{"compound": "nitrided Si(110)/SiO2 stack", "system": "Si atom (bonded to 2 O at 1.60 to 1.61 Å and 2 N at 1.69 to 1.73 Å; 0.8 Å into the amorphous SiO2 from the interface) in a stack", "method": "HSE06 ΔSCF", "remark": "atoms' shifts narrowly missed their lab check; one small model of the interface; the frozen core made Si's shifts 12% too large in test molecules; includes this model's interface dipole", "Si 2p core-electron binding energy shift (ΔCEBE), with the average inside the silicon set to zero [eV]": 2.43}